DFT results

Within r2SCAN+rVV10, SF4 on an unpassivated Si(100) wafer surface, p(2×2) with buckled dimers (intact molecule, surface coverage 0.85 nm^-2) (remark: at best metastable, as a reacted form is lower in r2SCAN+rVV10) is found to have a shortest S(adsorbate)-Si(surface) bond length of 2.32 Å and a largest change in d(S–F) from the free to the adsorbed molecule of 0.062 Å.

Within r2SCAN+rVV10, H2S on an unpassivated Si0.5Ge0.5(100) film surface, buckled dimers, primitive (2×2) reconstruction (intact molecule, surface coverage 0.82 nm^-2) (remark: one random arrangement of the alloy; at best metastable, as a reacted form is lower in r2SCAN+rVV10) is found to have a shortest S(adsorbate)-Si(surface) bond length of 2.37 Å and a largest change in d(S–H) from the free to the adsorbed molecule of 0.040 Å.

COS adsorbed on the clean Si-Co-Si-terminated CoSi2(111) surface (intact molecule, surface coverage 0.91 nm^-2) was studied in r2SCAN+rVV10 (remark: at best metastable, as a reacted form is lower in r2SCAN+rVV10), where its shortest S(adsorbate)-Si(surface) bond length equals 2.24 Å, its shortest C(adsorbate)-Co(surface) bond length equals 1.86 Å, its shortest O(adsorbate)-Si(surface) bond length equals 1.78 Å, its largest change in d(S–C) from the free to the adsorbed molecule equals 0.171 Å and its largest change in d(C–O) from the free to the adsorbed molecule equals 0.156 Å.